LDA (VWN) run on monoclinic CuCdGaS₃ (No. 8) (remark: doubtful: the gap is so narrow that the bands may be crossed or inverted) finished: theoretical lowest direct band-gap energy E_dir = 0.098 eV
HSE06 run on tetragonal Sr₄SSe₃ (No. 123) finished: theoretical lowest direct band-gap energy E_dir = 3.127 eV
GW (G0W0 from r²SCAN) run on cubic CaPbF₆ (calcium hexafluoroplumbate) (No. 225), at 6 GPa finished: theoretical lowest direct band-gap energy E_dir = 8.077 eV
HSE12s+SOC run on RbTlO (R3m) finished: theoretical lowest direct band-gap energy E_dir = 2.626 eV, shear modulus (VRH average) = 11.42 GPa, aggregate Young's modulus Y (VRH) = 30.24 GPa, elastic stiffness coefficient c11 = 47.46 GPa, elastic stiffness coefficient c12 = 28.54 GPa, elastic stiffness coefficient c13 = 12.05 GPa